Simulation summary

| formula | method | remark | valence offset (film less substrate) [eV] | conduction offset (film less substrate) [eV] |
|---|---|---|---|---|
| Ga2AsP(100) [P-4m2] [zincblende (110)] covered by Cu3NbSe4(110) [P-43m] | r2SCAN+rVV10 with HSE06 band edges | - | -0.27 | 0.12 |
| Pnma CaH2(001) on C2/m As2Te3(001) | r2SCAN+rVV10 with HSE06 band edges | - | -1.22 | 2.24 |
| HfPdSn(100) [F-43m] covered by Mg3NF3(100) [Pm-3m] | r2SCAN+rVV10 with HSE06 band edges | - | -2.37 | 2.53 |
| P63/mmc BN(0001) on R3c BaB2O4(11-20) | r2SCAN+rVV10 with HSE06 band edges | - | 1.35 | 0.15 |
| Ga2Se3(010) [Cc] covered by SiC2N4(110) [Pn-3m] | r2SCAN+rVV10 with HSE06 band edges | - | -1.45 | 2.05 |
| P63/mmc InGaO3(10-12) on Fm-3m YN(100) | r2SCAN+rVV10 with HSE06 band edges | - | -2.14 | 0.09 |
| NiO(100) [Fm-3m] covered by Ge(100) [Fd-3m] | r2SCAN+rVV10 with HSE06 band edges | - | 1.61 | -2.35 |
| I-42d ZnSnSb2(100) on F-43m CdTe(100), fit 2 | r2SCAN+rVV10 | not checked against measurements | 0.98 | 0.11 |